Calculations on cubic ordered Sn₀.₂₅Si₀.₇₅C (space group P4̄3m) (at 8 GPa) with PBEsol+SOC yield a calculated energy band gap of 1.70 eV.

With PBEsol+U, we obtain for GeTiO4 (space group P-421m) (+1.6% biaxial strain in the (001) plane) a calculated energy band gap of 1.84 eV.

Calculations on SnGe3S2Se2 (space group Pm) with GLLB-SC yield a calculated energy band gap of 1.31 eV.

With HSE06, we obtain for Ge2STe (space group Pm) (+0.8% biaxial strain in the (100) plane) a calculated energy band gap of 0.43 eV.